First-principles data

When La3CoSb4Te2 (P4/nmm) is calculated with r2SCAN meta-GGA, the formation energy is -1.18 eV per atom.

When Cs2Au2Bi (P-3m1) is calculated with r2SCAN meta-GGA, the mass per unit volume is 7.14 g cm⁻³, the formation energy with respect to competing phases is 36 meV/atom and the E_coh per atom is 2.53 eV per atom.

When TlFe2S3 (P21/m) is calculated with r2SCAN meta-GGA, the theoretical VBM–CBM gap is 1.19 eV.

We ran HSE06 hybrid DFT on Au3ScCl6 (C2/m) and found that its theoretical minimum vertical gap between the valence and conduction bands is 2.97 eV.